We ran HSE06 on NbWSi2C4 (11-20) (space group P3m1) (film 7.8 angstroms in thickness) (remark: doubtful: it includes the strain energy of another functional's geometry) and found that its surface energy is 1.90 J/m2.

When LiSbS (010) (space group P21/m) (film 15.2 angstroms in thickness) is calculated with HISS+SOC (remark: doubtful: it includes the strain energy of another functional's geometry), the surface energy is 0.50 J/m2.

We ran PET-OMat-S (machine-learned potential) on TiTa6W5 (001) (space group Immm) (film 6.8 angstroms in thickness) and found that its surface energy is 2.74 J/m2.

When Ta4MoC4 (100) (space group I4/m) (film 6.9 angstroms in thickness) is calculated with HSE06 (remark: doubtful: it includes the strain energy of another functional's geometry), the surface energy is 2.85 J/m2.